Calculated properties

## rhombohedral ZnGeN2 (zinc germanium nitride) (space group R3m, rhombohedral), C_{N} center (next to 3 Ge and 1 Zn), 1 out of 14
DFT-LDA results
calculated HOMO-LUMO energy gap ΔE_HL: 0.000 eV

## trigonal NbTa2Na3O9 (space group P-3m1, trigonal)
DFT (PBE) results
remark: doubtful
directional harmonic mean hole mass ⟨1/m_h*⟩⁻¹: 1.647 m_0

## orthorhombic GaMg6Sb (space group Pmm2, orthorhombic)
r2SCAN+D3(BJ) results
DOS near E_F (about ±0.4 eV): 0.408 states/eV per atom

## orthorhombic LiC (space group Immm, orthorhombic), Ga_{C} center, 1 out of 16
revPBE results
remark: doubtful: it includes the strain energy of another functional's geometry
substitution energy E_sub: 3.47 eV

## rhombohedral Al2Li3 (space group R-3m, rhombohedral), Sn_{Al} center, biaxial ε_∥ = +1% in (0001) ({111} in cubic indices), 1/14 substitution
r2SCAN+rVV10 results
DOS near E_F (about ±0.4 eV): 0.163 states/eV per atom

## rhombohedral Zn2SeTe (space group R3m, rhombohedral), V_{Zn}^0 center (next to 1 Se and 3 Te), 28-atom supercell, referenced to the pure elements
DFT (PBE) results
E_form: 2.06 eV

## thortveitite-type In2Ge2O7 (space group C2/m), (110) surface, 15.7 Å film
DFT (PBEsol) results
VBM depth below vacuum: 7.41 eV

## rhombohedral GaBNP (11-20) surface (space group R3m, rhombohedral), thickness t = 6.4 Å
HSE06@PBE results
calculated E_g^dir: 2.120 eV

## periclase (magnesium oxide), (001)-oriented surface, thickness t = 6.3 Å
PBE+D3(BJ) results
VBM depth below vacuum: 5.24 eV
experiment: MgO (Fm-3m): ionisation energy = 6.7 eV (MIES)

## L12 TiPd3 (space group Pm-3m), Zr substituting for Ti, 1 in 8
vdW-DF-cx results
remark: doubtful: it includes the strain energy of another functional's geometry
substitution energy E_sub: -0.62 eV

## tetragonal YB4 (yttrium tetraboride) (space group P4/mbm, tetragonal), (100)-oriented surface, thickness t = 10.5 Å
DFT-LDA results
mean NN distance: 1.852 Å
slab thickness between the outermost nuclei: 9.499 Å
minimum interatomic distance: 1.605 Å

## W2Mo (space group Fmmm), (010) surface, 6.7 Å film
DFT-LDA results
DOS near E_F (about ±0.2 eV): 0.883 states/eV per atom

## zinc-blende cadmium selenide (space group F-43m, cubic)
HSE06+D3(BJ) results
calculated largest spacing between adjacent energy levels near the Fermi level: 1.656 eV
calculated HOMO-LUMO energy gap ΔE_HL: 1.656 eV
experiment: band gap = 1.7 eV (sphalerite, 300 K, direct)

## orthorhombic MgCaF4 (010) surface (space group Cmmm, orthorhombic), thickness t = 7.1 Å
HSE06@PBE results
E_vac − E_CBM: 2.20 eV

## monoclinic Li4H8O4Br3Cl (space group Pm, monoclinic)
r2SCAN meta-GGA results
remark: doubtful: it includes the strain energy of another functional's geometry
formation energy from the elements: -1.42 eV/atom

## monoclinic NiPd2RuSi8 (space group Cm, monoclinic)
MACE-MPA-0 (machine-learned potential) results
compression modulus: 125 GPa